{"compound": "hydroxylated monoclinic HfO2(-111), with 2.3 terminal OH and 2.3 bridging OH per nm²", "system": "surface Hf atom (bonded to 6 O, and to C of the adsorbate; 1.9 Å below the adsorbate-free surface's top heavy atom) beside intact adsorbed CO, coverage 0.76 per nm²", "method": "PBEsol ΔSCF on r2SCAN+rVV10 geometries", "remark": "its lab check passed, but had no case like this; less sure for a transition metal in a compound", "Hf 4f7/2 binding energy shift relative to the substrate peak [eV]": -0.15}
{"compound": "Al–N bond-breaking reaction of the AlN model cluster Al(OH)2(H2O)-NHAl(OH)2(H2O) with HO2⁻ (O–O bond retained) in water", "system": "pathway with the entering group first bound to the metal, at 1 M etchant with 3 more explicit waters", "method": "r2SCAN-D4/SMD//B3LYP-D4", "remark": "this method missed its lab check; the change with temperature is unreliable; the metal has fewer neighbors than in many solids, so may react far more easily than its film; the metal may hold too few waters; ωB97M-V's barriers on metals are below measured ones; forms with a further bridge, which can be much lower, were left out", "base-10 logarithm of the per-bond Eyring rate in s⁻¹ at 80 °C and an etchant concentration of 1 mol L⁻¹": 3.6}
{"compound": "clean Cu(110) surface after uptake of 2.8 H atoms/nm²", "system": "removal of one surface atom as Cu(g), 0.72 nm^2 surface supercell", "method": "RPBE//r2SCAN+rVV10", "remark": "not checked against measurements; an upper bound", "minimum removal energy over the sites sampled, any ligands coming from the surface [eV]": 3.26}
{"compound": "0.25 ML O(fcc)/Ir(111)-(2×2)", "system": "O atom (bonded to H and C, and to Ir of the surface; donating an H bond to O) of intact adsorbed iPrOH, 0.98 nm⁻² coverage", "method": "r2SCAN+rVV10", "O–H bond length [Å]": 0.97, "O–C bond length [Å]": 1.47, "oxygen–iridium bond distance to the surface [Å]": 2.18, "H···O distance as donor D in D–H···O [Å]": 2.22, "height along the surface normal, measured from the adsorbate-free slab's topmost heavy atom [Å]": 0.9}
{"compound": "InGaZnO4:Ge (R3m, 11.1% substitution on the Zn site, [Ge] = 1.4×10²¹ cm⁻³)", "system": "Ga/Zn layer-ordered crystal, periodic neutral dopants, pristine r2SCAN cell, no SOC", "method": "LAK on r2SCAN geometries", "remark": "the same calculation in HSE06 missed its lab check", "c-axis electron conductivity mass of the pristine host under equivalent rigid-band n-type doping [m₀]": 0.957, "free-carrier optical mass for light polarized perpendicular to c (rigid-band host, equal electron concentration) [m₀]": 0.535}
{"compound": "a-InGaZnO4 at a low density of 5.53 g/cm³", "system": "Zn atom (neighbours O at 1.85, 1.97 and 2.02 Å; nearest metal Zn at 2.97 Å; 4.24 Å from the defect) at an O vacancy holding one H (charge 0; as H on metal; the missing O was bonded to 1 In and 2 Ga; nearest metals Ga at 1.7 Å, In at 2.3 Å, Ga at 2.5 Å, Ga at 3.5 Å and Zn at 3.6 Å)", "method": "r²SCAN", "remark": "not checked against measurements; a learned potential made the glass; it may ionize in a larger cell; the isotropic part lacks core polarization; this form is never the stable one in HSE06", "isotropic ⁶⁷Zn hyperfine coupling constant [MHz]": 121, "⁶⁷Zn hyperfine coupling Axx (smallest-magnitude principal value) [MHz]": 112, "intermediate-magnitude principal value of the ⁶⁷Zn hyperfine tensor [MHz]": 115, "principal ⁶⁷Zn hyperfine coupling constant of largest magnitude [MHz]": 134}
{"compound": "c-Si", "system": "defect pair of a Zn substitutional and a Cu interstitial, charge +1, spin 1, about C3v symmetry, nucleus: Si with 3 Si at 2.35 Å, 1 Zn at 2.55 Å and 1 Cu at 2.58 Å, with the most spin, mean of 3 alike", "method": "DD-PBE0 on HSE06 geometries", "remark": "the ground state is unsure; probably depends on the cell's size", "net unpaired spin inside the atomic Voronoi polyhedron [electrons]": 0.168}
{"compound": "PF3-covered Si-terminated NiSi2(111)", "system": "cell cross-section 1.15 nm^2", "method": "rev-vdW-DF2", "remark": "at best metastable in rev-vdW-DF2", "work function for an areal density of 0.9 adsorbates per nm² [eV]": 4.49, "layer-averaged Bader charge of the adsorbates at a surface density of 0.9 nm⁻² [e]": -0.12}
{"compound": "the first intermediate in the aqueous cleavage of the Ge-Ge bond of Ge(GeH3)(OH)2-GeH3 (a cluster model of germanium) by HF with HCl", "system": "3 further explicit waters, etchant at 1 mol/L, its parts already together, associative path; at this point: adduct", "method": "ωB97M-V/SMD//B3LYP-D4", "Wiberg bond order (WBO) of the germanium–germanium bond to the leaving group": 0.94, "q_IAO(central Ge) [e]": 0.90, "charge of the departing Ge atom in the intrinsic atomic orbital basis [e]": 0.33, "Ge–F Wiberg index for the newly created bond": 0.51}
{"compound": "one K atom on free-standing monolayer 1H-WS2 with a vacancy of one W and three of its S neighbours (cut from the upper face)", "method": "r2SCAN+rVV10", "remark": "this method missed its lab check", "adsorption energy at the most stable site, relative to the isolated atom (positive = bound) [eV]": 2.89, "ΔETS for atom permeation, referenced to the gas-phase atom [eV]": 0.56, "energy relative to bulk K at its deepest site [eV]": -1.97, "energy relative to bulk K at the transition state for passing through [eV]": 1.48, "relative energy of the deepest site (zero: adatom on pristine sheet) [eV]": -1.41, "energy at the top of the pass-through path measured from the adatom state on the pristine monolayer [eV]": 2.04}
{"compound": "zero-bias junction of w-GaN(0001) with N-terminated HfN(111) on both sides", "system": "MFM stack with abrupt interfaces, single-domain FE of 8 cation layers, rock-salt-phase HfN strained to the FE lattice", "method": "PBEsol on r2SCAN+rVV10 geometries", "remark": "the same calculation in r2SCAN+rVV10 missed its lab check; an electrode reconstructed; sensitive to the k-mesh; a band edge is near the Fermi level in r2SCAN+rVV10, so carriers may spill into the film; includes any change in the interface's bonding", "change in electron Schottky barrier height on polarization reversal (P away from minus toward the electrode) [eV]": -0.30}
{"compound": "anatase-phase TiO2 in which 1 Dy and 1 Ta replace Ti atoms in a cell of 8 formula units", "system": "most stable of the configurations tested, unstressed, P1 space group, axes in the ideal anatase setting with a ≤ b", "method": "r2SCAN+rVV10", "remark": "not checked against measurements; functionals disagree on whether it's polar; the cell is polar, so this may be a frozen ferroelectric's response; includes local shifts around the defects", "ionic dipole moment per unit volume from formal charges [μC cm⁻²]": 5.0}
{"compound": "IrSi", "space_group": "Pnma", "system": "free-standing (100) slab, 1.11 nm thick,, 12 atomic layers thick, Si surface and Ir subsurface layers on each side, 1.00 Å apart before relaxation", "method": "PBEsol on rescaled r2SCAN geometries", "remark": "this method missed its lab check on elements' work functions", "WF [eV]": 5.00}
{"compound": "gas-phase dissociative electron attachment e⁻ + BH(NHMe)2 → BH(NHMe) + NHMe⁻", "method": "B2GP-PLYP-D3(BJ)//ωB97X-D3(BJ)", "remark": "not checked against measurements", "thermochemical threshold Eth(0 K) [eV]": 4.83}
{"compound": "gas-phase reaction Al(OEt)3 → Al(OEt)2 + OEt", "method": "ωB97M(2)//PBE0-D3(BJ)", "remark": "not checked against measurements", "bond dissociation enthalpy at 298 K [kJ/mol]": 474.8}
{"compound": "silicon atom replacing aluminum at the Σ3 [1-10](111) symmetric tilt grain boundary in NiAl of CsCl type", "system": "Γ = 1/0.57 atoms/nm²", "method": "RPBE", "remark": "not checked against measurements", "solute-induced change in the work of separation per solute atom in the Rice-Wang model, lowest-energy site on either fracture surface (negative = embrittling) [eV]": -0.54}
{"compound": "a-SiO2 (4.1 OH/nm²)", "system": "chlorotrimethylsilane adsorbed, simulation cell cross-section 1.45 nm²", "method": "r2SCAN+rVV10", "remark": "not checked against measurements; one patch of a glass that a learned potential made; the slab has a lower form", "energy of molecular adsorption, with negative values meaning bound [eV]": -0.83}
{"compound": "Cu(C2O4)(OH)²⁻ (aq)", "system": "linear, singlet, ligand bound by 1 carboxyl O; ligand, in any protonation state: oxalate", "method": "B3LYP-D4/C-PCM with no outer waters", "O-H bond distance (most positive H) [Å]": 0.969, "ZPE [kJ/mol]": 96.9, "Cu coordination number": 2}
{"compound": "amorphous Si36N22C28H54 (SiCN:H, [H] = 39 at.%)", "system": "one triplet O2 molecule", "method": "r2SCAN+rVV10", "remark": "not checked against measurements; the glass is a bond-switching model; the search can miss sites where the gas takes an electron or reacts", "activation energy for permeation, from the gas phase to the top of the easiest path through the glass (median of 5 cells) [eV]": 0.22, "activation energy for permeation with ZPE correction (peak of the most favourable route through the glass, measured from the free gas, median across 5 cells) [eV]": 0.25, "activation energy for diffusion, from the most stable site to the top of the easiest path through the glass (median of 5 cells) [eV]": 0.43, "diffusion barrier including zero-point energy, from the lowest-energy site to the top of the easiest path through the glass (median over 5 cells) [eV]": 0.44}
{"compound": "gas-phase dissociation i-C3F7I⁺ → CF3CICF3 + F⁺", "system": "parent molecule: heptafluoro-2-iodopropane", "method": "ωB97M-V//ωB97X-D3(BJ)", "remark": "not checked against measurements", "E_diss at 0 K [eV]": 11.70}
{"compound": "one Co adatom at the triangular-microfaceted B step of the Rh(111) surface", "method": "RPBE", "remark": "the same calculation in r2SCAN+rVV10 missed its lab check on metal adatoms", "E_ads at the step foot (vs. free atom, negative = bound) [eV]": -3.818}
{"compound": "interstitial O2 molecule in a-InGaZnO of composition In:Ga:Zn = 1:4:1", "system": "site bordering a void, geometry at charge 0: spin-triplet O2, both O atoms without metal bonds", "method": "r²SCAN", "remark": "a learned potential made the glass; not checked against measurements, and a related check on crystals missed; one site in one model", "effective U parameter (correlation energy) [eV]": -0.05}
{"compound": "the gas-phase dissociative ionization e⁻ + AsHBr2 → AsHBr + Br⁺ + 2 e⁻", "method": "B2GP-PLYP-D3(BJ)//ωB97X-D3(BJ)", "remark": "not checked against measurements", "thermochemical threshold Eth(0 K) [eV]": 14.23}
{"compound": "amorphous indium-gallium oxide (1:2 In:Ga)", "system": "Ga atom (neighbours O at 1.90, 1.91, 1.98, 2.00, 2.14 and 2.33 Å; nearest metal Ga at 2.99 Å), pristine, quenched model 2", "method": "r²SCAN", "remark": "not checked against measurements; a learned potential made the glass", "initial-state ΔBE(Ga 1s) vs. the Ga mean in the defect-free film [eV]": -0.10}